DFT results

Task: estimate the bond-order (force field) result for GaAs (uniaxial strain ∥ [110]: +2%).
Answer: energy relative to the unstrained cell 2.997 meV/atom and uniaxial stress, positive in tension 2.118 GPa

Task: estimate the RPBE result for NbAl2 (space group P6/mmm).
Answer: volume 16.7 Å³ per atom

Q: What does r²SCAN+D3(BJ)-ATM give for W3S5Se (space group Cm) (remark: doubtful)?
A: The static dielectric constant is 10.8.

Q: What does GGA-PBEsol give for NiCoFe6 (space group P4/mmm) (in the unit cell of Fe6PtNi)?
A: The calculated band gap is 0.00 eV.

Q: What does GGA-PBE give for ordered RbO3Br0.5Cl0.5 (space group Cm) (in the unit cell of Cs2O6BrCl)?
A: The calculated band gap is 3.82 eV.

Task: estimate the GGA-PBE result for ordered Hf0.5Ti0.5SiO4 (space group Pm).
Answer: lattice constant a 4.450 Å, lattice constant b 2.917 Å, lattice constant c 9.083 Å, density 5.782 g/cm³, mean distance to the nearest neighbour 1.856 Å and β of the conventional cell 90.06 °

Task: estimate the DFT-LDA result for ordered Cd0.5Hg0.5Se0.25Te0.75 (space group Pm).
Answer: formation energy -0.27 eV per atom

Q: What does PET-OMat-S+D3(BJ) (machine-learned potential) give for ordered W0.5Mo0.5Se0.25S1.75 (space group Cm)?
A: The shear modulus (Hill average) is 37.47 GPa, the Young's modulus (Hill average) is 92.84 GPa and the Poisson's ratio (Hill average) is 0.239.

Task: estimate the GGA-PBEsol result for K3NbO8 (space group I-42m).
Answer: formation energy -1.45 eV per atom

Task: estimate the GGA-PBE result for Ni2IrFe (space group P-3m1).
Answer: density of states within about 0.2 eV of the Fermi level 1.312 states/eV per atom, mean Fermi velocity 2.490 10⁵ m/s, spin polarisation near the Fermi level -35.83 %, largest spin moment on one atom 2.737 μB, Drude plasma energy (mean over directions) 5.442 eV and Drude plasma energy (in the basal plane) 6.202 eV

Task: estimate the GGA-PBEsol result for Li4PCl (space group R-3m) (under biaxial strain of +1% in the (0001) plane).
Answer: strain normal to the (0001) plane -0.453 %

Task: estimate the PET-OMAD-S (machine-learned potential) result for ordered LiTa0.5Nb0.5O3 (space group R-3).
Answer: volume 10.6 Å³ per atom

Task: estimate the HSE06@PBE result for a sheet of SnS2 (uniaxially strained by -0.8% along a shortest lattice vector).
Answer: ionization potential 7.33 eV

Q: What does GGA-PBEsol give for Na3PS2Se2 (space group Cc) (P1 site ordering)?
A: The density is 2.993 g/cm³ and the mean distance to the nearest neighbour is 2.389 Å.

Task: estimate the DFT-LDA result for defect chalcopyrite Ga2CdTe4 (remark: doubtful).
Answer: static dielectric constant 13.4

Task: estimate the HSE06@PBE result for ordered In0.5Ga0.5S0.5Te0.5 (space group Pmn2_1) (uniaxial strain ∥ [100]: +3%).
Answer: calculated smallest direct gap 1.294 eV

Q: What does r²SCAN+rVV10 give for ZrSiTe (space group P4/nmm) (uniaxial strain ∥ [110]: -1%) (remark: doubtful: it relaxed to a cell whose proportions differ from the given one's by over 8%; without LO-TO splitting)?
A: The highest zone-center phonon frequency is 340 cm⁻¹.

Task: estimate the AM05 result for ordered Rb1.5K1.5AgO (space group P-4m2).
Answer: bulk modulus 18 GPa

Q: What does GGA-PBE give for AlGa3Eu (space group I4mm) (under uniaxial strain of +2.4% in the [001] direction, other dimensions fixed)?
A: The largest spin moment on one atom is 6.566 μB, the energy relative to the unstrained cell is 3.548 meV/atom and the uniaxial stress, positive in tension is 2.385 GPa.

Task: estimate the GGA-PBEsol result for Ti3CN2 (space group C2/m) (under biaxial strain of -3% in the (001) plane).
Answer: longest distance from C to its first shell of neighbours 2.099 Å and strain normal to the (001) plane 1.888 %

Task: estimate the PET-MAD-S 1.6 (machine-learned potential) result for ordered Si0.5Ge0.5 (space group Cm).
Answer: formation energy 0.00 eV per atom

Q: What does PW91 give for MoHfN2 (space group P-3m1)?
A: The mean Fermi velocity is 3.763 10⁵ m/s.

Q: What does GGA-PBE give for ordered Cs0.5Li0.5TaO3 (space group Amm2) (in the unit cell of RbLiTa2O6)?
A: The mean distance to the nearest neighbour is 2.023 Å and the mean distance from the Cs site to its 12 nearest neighbours is 2.927 Å.

Task: estimate the RPBE result for a sheet of InYSe2Cl2 (remark: doubtful).
Answer: ionization potential 6.50 eV